DFT (PBEsol) gives Mo2RhAl5 (P4/mmm) a bulk modulus of 161 GPa.

r2SCAN meta-GGA gives GeSiO4 (I-4) a lattice constant a of 4.968 Å, a lattice constant c of 7.455 Å, a density of 2.973 g/cm³ and a mean distance to the nearest neighbour of 1.641 Å.

Stillinger-Weber (force field) predicts that wurtzite cadmium sulphide (P63mc, #186) has an elastic constant C44 of 39.02 GPa, a Poisson's ratio (Hill average) of 0.222, a longitudinal speed of sound in a polycrystal of 4.915 km/s, a transverse speed of sound in a polycrystal of 2.939 km/s and an elastic Debye temperature of 331.9 K. In experiments on it, the C44 is 14.9 GPa (hexagonal, single crystal, 298 K), the Poisson's ratio is 0.38 (hexagonal, polycrystal, 293 K), the longitudinal speed of sound is 4.5 km/s (single crystal, 300 K, piezoelectrically active mode), the transverse speed of sound is 1800 m/s, or 1.8 km/s (hexagonal, point group 6mm, single crystal, shear mode) and the Debye temperature is 215 K (hexagonal).

DFT (PBEsol) gives K4Br3F (Pm-3m) a volume of 32.4 Å³ per atom.

DFT (PBE) gives lithium fluoride (Fm-3m, #225) a shear modulus (Hill average) of 48.75 GPa, a Young's modulus (Hill average) of 118.6 GPa, an elastic constant C11 of 116.3 GPa, an elastic constant C12 of 46.56 GPa and an elastic constant C44 of 61.05 GPa. In the lab, LiF (Fm-3m) shows a shear modulus of 45 GPa, a Young's modulus of 110 GPa, a C11 of 113.97 GPa (NaCl type, single crystal, 298 K, adiabatic), a C12 of 47.6 GPa (295 K) and a C44 of 63.1 GPa (280 K).

DFT-LDA gives ordered Hf0.5Zr0.5C (P4/mmm, #123) (remark: doubtful: it includes the strain energy of another functional's geometry) an energy of mixing from ZrC and HfC in the Fm-3m structure of 5.587 meV/atom.

SevenNet-0 (machine-learned potential) gives WVC2 (P-6m2, #187) a bulk modulus of 310 GPa.

HSE06 hybrid DFT gives rock-salt NaBr (Fm-3m) (-1.5% biaxial strain in the (110) plane) a calculated smallest direct gap of 5.286 eV. Experimentally, unstrained NaBr (Fm-3m) has a band gap of 7.7 eV (single crystal).